Calculated properties

crystal  system  functional  product bond length r(Si–N) for the newly formed bond [angstrom]
(0001)-oriented beta-Si<sub>3</sub>N<sub>4</sub> with surface concentrations of 6.0 NH<sub>2</sub>/nm2 and 6.0 NH/nm2  reaction N-SiMe(NMe2)2* + NH3 → N-SiMe(NH2)(NMe2)* + HNMe2 (co-reactant's ligand exchange; following N-H* + SiMe(NMe2)3 → N-SiMe(NMe2)2* + HNMe2; the grafted Si is bonded to one NH of the surface), in-plane supercell area of 1.50 nm²  r²SCAN+rVV10  1.72